DFT results

RPBE at r2SCAN's lattice run on diamond cubic silicon, aluminum substitutional complexed with a boron substitutional, charge -1, C3v symmetry, local vibrational mode: the only one, 2-fold degenerate finished: vibrational wavenumber in the harmonic approximation using a cell with 64 sites and a single k point = 640 cm^-1
rev-vdW-DF2 run on SiO2(101) (α-cristobalite, 4.9 single silanols/nm²), band of the skeletal bend at C bonded to Mo and O (mixed with the skeletal bend at Mo bonded to five C and O; antisymmetric Mo-C stretch of C bonded to Mo and O; the 4th highest in wavenumber of 4 such; 5 modes per cell) at the reacting site after the step Mo(CO)6 → Mo(CO)5* + CO, cell covering 1.6 square nanometres (remark: such values missed their lab check in r2SCAN+rVV10; the product may have lower forms; less sure, as it couples to atoms that were held) finished: ω_harm (intensity-weighted mean) = 367 cm^-1